geikielite (MgTiO3) (#148)
functional: DFT-r2SCAN
κL (avg., isotopically pure, 600 K, r2SCAN-BTE): 5.91 W m-1 K-1
four-phonon scattering fraction for heat-carrying modes at 600 K from the Boltzmann transport equation with r2SCAN: 9 %